First-principles data

| compound | symmetry | functional | remark | magnetic moment [μB per atom] |
|---|---|---|---|---|
| Al₃PtPd₃Si | R3 | r2SCAN | - | 0.00 |
| Ta₂KSe₄ | Pm | r²SCAN+rVV10 | - | 0.00 |
| Ni₂LiO₄ | Imma | r²SCAN+U | - | 0.14 |
| Al₄W₂Sc | I4/mmm | PBEsol | - | 0.00 |
| TlAg₂La₃ | P3̄m1 | r2SCAN | - | 0.07 |
| chalcopyrite silver aluminium selenide | - | HSE06 | - | 0.00 |
| Pd₉Nb₂Zr | I4/mmm | r2SCAN | - | 0.00 |
| SnHfBa₂O₆ | Fm3̄m | r2SCAN | - | 0.00 |
| PdCaBa₃ | Cm | r2SCAN | - | 0.00 |
| AlPd₂La₂ | Immm | r2SCAN | - | 0.00 |
| Pt₇Ni₂ | P3̄1m | r2SCAN | - | 0.00 |
| Hf3MoN6 | Cmc21 | r2SCAN | - | 0.00 |
| Sc₂Ho₃S₇ | Cm | PBEsol | 4f moments left out | 0.00 |
| NbTeSe | P63mc | vdW-DF3-opt2 | - | 0.00 |
| Ga₃InMg₆ | P2₁/m | r2SCAN | - | 0.00 |
| Ca3MoO6 | P21/c | r²SCANh | - | 0.00 |